{"formula": "Al3InAs4", "sg": "P-43m, cubic", "case": "Ru-on-In substitution, an ordered alloy", "xc": "r2SCAN", "nearest-neighbour Ru–As distance, charge state +1 [Å]": 2.40, "displacement of Ru from the lattice site in charge state +1 [Å]": 0.01, "nearest-neighbour Ru–As distance, charge state 0 [Å]": 2.42, "displacement of Ru from the lattice site in charge state 0 [Å]": 0.09, "nearest-neighbour Ru–As distance, charge state -1 [Å]": 2.44, "displacement of Ru from the lattice site in charge state -1 [Å]": 0.00}